amorphous In-Ga mixed oxide with a molar In-to-Ga ratio of 2:1, O atom (bonded to 4 In; 3.74 Å from the defect) at interstitial H (charge -1; as a hydroxyl; nearest metals In at 2.5 Å, In at 2.6 Å, In at 2.7 Å, Ga at 2.8 Å and Ga at 3.1 Å) by r2SCAN (remark: not checked against measurements; a learned potential made the glass; metals trap two of the electrons, and in HSE06 such forms are almost never as stable as charge +1; includes a lasting rearrangement of the glass; without the cell's charged background, about 0.2 eV higher per unit of positive charge; with the core hole its sign may differ) => initial-state ΔBE(O 1s) vs. the O mean in the defect-free film 0.05 eV, change in the atom's initial-state O 1s binding energy on introducing the defect 0.13 eV
amorphous 2:3:1 indium-gallium-zinc oxide, O atom (bonded to 2 In, 1 Ga and 1 Zn; 3.06 Å from the defect) at an O vacancy with one H 2.9 Å away (charge -1; as H on metal; the missing O was bonded to 2 In and 2 Ga; the metals nearest to the vacant site are Zn at 0.9 Å, In at 2.2 Å, In at 2.4 Å, Ga at 2.6 Å and Zn at 3.4 Å) by r2SCAN (remark: not checked against measurements; a learned potential made the glass; metals trap two of the electrons, and in HSE06 such forms are almost never as stable as charge +1; without the cell's charged background, about 0.2 eV higher per unit of positive charge; with the core hole its sign may differ) => initial-state ΔBE(O 1s) vs. the O mean in the defect-free film 0.31 eV, change in the atom's initial-state O 1s binding energy on introducing the defect 0.41 eV
amorphous In-Ga mixed oxide with a molar In-to-Ga ratio of 1:1, O atom (bonded to 4 In; 3.77 Å from the defect) at an O vacancy (charge +2; the missing O was bonded to 3 In and 1 Ga; nearest metals In at 2.1 Å, Ga at 2.2 Å, In at 2.3 Å, In at 2.6 Å and Ga at 3.4 Å) by r2SCAN (remark: not checked against measurements; a learned potential made the glass; without the cell's charged background, about 0.2 eV higher per unit of positive charge; with the core hole its sign may differ) => initial-state ΔBE(O 1s) vs. the O mean in the defect-free film 0.35 eV, change in the atom's initial-state O 1s binding energy on introducing the defect 0.18 eV
amorphous InGaZnO4 cooled from the melt at 270 K/ps, O atom (bonded to 2 In and 1 Ga; 3.90 Å from the defect) at an O vacancy with one H 4.0 Å away (charge +1; as H on metal; the missing O was bonded to 1 In and 2 Zn; the metals nearest to the vacant site are Zn at 1.8 Å, In at 2.2 Å, Zn at 2.3 Å, In at 2.8 Å and Ga at 3.1 Å) by r2SCAN (remark: not checked against measurements; a learned potential made the glass; includes a lasting rearrangement of the glass; without the cell's charged background, about 0.2 eV higher per unit of positive charge; with the core hole its sign may differ) => initial-state ΔBE(O 1s) vs. the O mean in the defect-free film 0.05 eV, change in the atom's initial-state O 1s binding energy on introducing the defect 0.02 eV
amorphous Ga-Zn mixed oxide with a molar Ga-to-Zn ratio of 1:1, O atom (bonded to 2 Ga and 1 Zn; 3.77 Å from the defect) at interstitial H (charge -1; as a hydroxyl; nearest metals Ga at 2.5 Å, Zn at 2.6 Å, Zn at 2.7 Å, Ga at 2.7 Å and Ga at 3.6 Å) by r2SCAN (remark: not checked against measurements; a learned potential made the glass; metals trap two of the electrons; includes a lasting rearrangement of the glass; without the cell's charged background, about 0.2 eV higher per unit of positive charge; with the core hole its sign may differ) => initial-state ΔBE(O 1s) vs. the O mean in the defect-free film 0.25 eV, change in the atom's initial-state O 1s binding energy on introducing the defect 0.04 eV
amorphous In-Zn oxide (In:Zn = 5:1), O atom (bonded to 4 In; 3.65 Å from the defect) at an O vacancy (charge 0; the missing O was bonded to 3 In; nearest metals In at 1.5 Å, In at 1.9 Å, In at 2.7 Å, In at 2.8 Å and Zn at 2.9 Å) by r2SCAN (remark: not checked against measurements; a learned potential made the glass; with the core hole its sign may differ) => initial-state ΔBE(O 1s) vs. the O mean in the defect-free film 0.21 eV, change in the atom's initial-state O 1s binding energy on introducing the defect 0.11 eV
amorphous Ga-Zn mixed oxide with a molar Ga-to-Zn ratio of 1:5, O atom (bonded to 4 Zn; to 5 Zn without the defect; 2.20 Å from the defect) at an O vacancy holding two H (charge +2; as one H on metal and a hydroxyl; the missing O was bonded to 1 Ga and 3 Zn; nearest metals Ga at 1.7 Å, Zn at 2.1 Å, Zn at 2.1 Å, Zn at 2.3 Å and Zn at 3.4 Å) by r2SCAN (remark: not checked against measurements; a learned potential made the glass; without the cell's charged background, about 0.2 eV higher per unit of positive charge; with the core hole its sign may differ) => initial-state ΔBE(O 1s) vs. the O mean in the defect-free film -0.31 eV, change in the atom's initial-state O 1s binding energy on introducing the defect 0.19 eV
amorphous In-Ga mixed oxide with a molar In-to-Ga ratio of 1:5, O atom (bonded to 3 Ga; 3.37 Å from the defect) at interstitial H (charge +1; as a hydroxyl; nearest metals Ga at 2.3 Å, Ga at 2.5 Å, Ga at 2.5 Å, Ga at 2.7 Å and Ga at 3.2 Å) by r2SCAN (remark: not checked against measurements; a learned potential made the glass; without the cell's charged background, about 0.2 eV higher per unit of positive charge; with the core hole its sign may differ) => initial-state ΔBE(O 1s) vs. the O mean in the defect-free film -0.02 eV, change in the atom's initial-state O 1s binding energy on introducing the defect 0.11 eV